Calculated properties

Q: What does r2SCAN+rVV10 give for the reaction Si-CH3 + H2 → Si-H + CH4 of one molecule with one Si-CH3 bond in organosilicate glass (SiCOH) with one methyl group to each Si (modelled as Si22C22O33H66) (at one 1.86 Å bond picked for a low transition state, with the attacked Si bonded to 2 O and 2 C, and the leaving C to 3 H and 1 Si at angles of 110°, 111° and 112° to the bond, in the product) (remark: the glass is a bond-switching model)?
A: The Si(attacked)–H(attacking, from the molecule) distance is 1.49 Å.

Q: What does r2SCAN+rVV10 give for the reaction Si-F + H2 → Si-H + HF of one molecule with one Si-F bond in fluorine-doped silicate glass (SiOF) with 7 at% F (Si₃₆F₈O₆₈ supercell) (at one 1.59 Å bond picked as typical, with the attacked Si bonded to 1 F and 3 O, and the leaving F to 1 Si, in the product) (remark: the glass is a bond-switching model)?
A: The Si(attacked)–H(attacking, from the molecule) distance is 1.47 Å.

Q: What does r2SCAN+rVV10 give for the reaction Si-OH + H2 → Si-H + H2O of one molecule with one Si-OH bond in a-SiO₂ (1 OH per 6 Si, Si₃₆O₇₅H₆ supercell) (at one 1.6 Å bond picked for a low product, with the attacked Si bonded to 4 O, and the leaving O to 1 H and 1 Si at an angle of 118° to the bond, in the product) (remark: the glass is a bond-switching model)?
A: The Si(attacked)–H(attacking, from the molecule) distance is 1.46 Å.

Q: What does r2SCAN+rVV10 give for the reaction Si-CH3 + H2 → Si-H + CH4 of one molecule with one Si-CH3 bond in a-SiCN:H with 39 at.% H (modeled as Si₃₆N₂₂C₂₈H₅₄) (at one 1.88 Å bond picked as typical, with the attacked Si bonded to 4 C, and the leaving C to 3 H and 1 Si at angles of 107°, 113° and 115° to the bond, in the product) (remark: the glass is a bond-switching model)?
A: The Si(attacked)–H(attacking, from the molecule) distance is 1.50 Å.

Task: estimate the r2SCAN+rVV10 result for the reaction Si-CH3 + H2 → Si-H + CH4 of one molecule with one Si-CH3 bond in OSG (SiCOH) with two methyl groups per three Si atoms (modeled as Si₂₇C₁₈O₄₅H₅₄) (product geometry after breaking one typical 1.83 Å bond that joined the target Si (neighbors: 3 O, 1 C) to the leaving C (neighbors: 3 H, 1 Si, angles to this bond 109°, 110° and 113°)) (remark: the glass is a bond-switching model).
Answer: Si(attacked)–H(attacking, from the molecule) distance 1.46 Å